| crystal | symmetry | system | method | remark | direction-averaged hole mass m$_{h}$ (harmonic mean) [m₀] |
|---|---|---|---|---|---|
| cubic sodium hydride (NaH) | Fm-3m, no. 225 | +1.2% [001] uniaxial strain | DFT-LDA | doubtful | 1.364 |
| tetragonal Hf$_{2}$O$_{8}$SiTi | I-4m2, no. 119 | - | GGA-PBE | - | 4.314 |